gas-phase reaction Te(OiPr)2 → Te(OiPr) + OiPr / PBE0-D3(BJ) / Te-O distance to the leaving ligand in the reactant 1.943 Å / total Wiberg-Mayer bond order to the leaving ligand 0.82 / relaxed force constant of the bond that breaks 323 N/m / Bader charge on the leaving ligand in the reactant -0.56 e / electronic dissociation energy to unrelaxed fragments 259 kJ/mol
gas-phase reaction TeCl(OiPr) → TeCl + OiPr / PBE0-D3(BJ) / Te-O distance to the leaving ligand in the reactant 1.930 Å / total Wiberg-Mayer bond order to the leaving ligand 0.86 / relaxed force constant of the bond that breaks 345 N/m / Bader charge on the leaving ligand in the reactant -0.52 e / electronic dissociation energy to unrelaxed fragments 256 kJ/mol
gas-phase reaction TeH(OEt) → TeH + OEt / PBE0-D3(BJ) / Te-O distance to the leaving ligand in the reactant 1.955 Å / total Wiberg-Mayer bond order to the leaving ligand 0.82 / relaxed force constant of the bond that breaks 320 N/m / Bader charge on the leaving ligand in the reactant -0.55 e / electronic dissociation energy to unrelaxed fragments 235 kJ/mol
gas-phase reaction TeCl(OH) → TeCl + OH / PBE0-D3(BJ) / Te-O distance to the leaving ligand in the reactant 1.942 Å / total Wiberg-Mayer bond order to the leaving ligand 0.86 / relaxed force constant of the bond that breaks 348 N/m / Bader charge on the leaving ligand in the reactant -0.53 e / electronic dissociation energy to unrelaxed fragments 294 kJ/mol
gas-phase reaction TeMe(OSiMe3) → TeMe + OSiMe3 / PBE0-D3(BJ) / Te-O distance to the leaving ligand in the reactant 1.957 Å / total Wiberg-Mayer bond order to the leaving ligand 0.79 / relaxed force constant of the bond that breaks 322 N/m / Bader charge on the leaving ligand in the reactant -0.58 e / electronic dissociation energy to unrelaxed fragments 294 kJ/mol